Simulation summary

According to Boltzmann equation in r2SCAN, with P's mass set to 9, ZnGeAsP [#24] (temperature: 300, mass of: P, mass: 9.0) has a share of the lattice thermal conductivity that is tunnelling between modes at 300 K by the Boltzmann equation in r2SCAN, with one element's mass changed of 0.00 %, a share of the heat-carrying phonons' scattering that is by four-phonon collisions at 300 K by the Boltzmann equation in r2SCAN, with one element's mass changed of 7.0 %, a free path beyond which half of the heat is carried at 300 K by the Boltzmann equation in r2SCAN, with one element's mass changed of 289.9 nm, a lattice thermal conductivity along a at 300 K by the Boltzmann equation in r2SCAN, with one element's mass changed of 22.26 W/(m K), a lattice thermal conductivity along b at 300 K by the Boltzmann equation in r2SCAN, with one element's mass changed of 23.38 W/(m K) and a lattice thermal conductivity along c at 300 K by the Boltzmann equation in r2SCAN, with one element's mass changed of 21.81 W/(m K).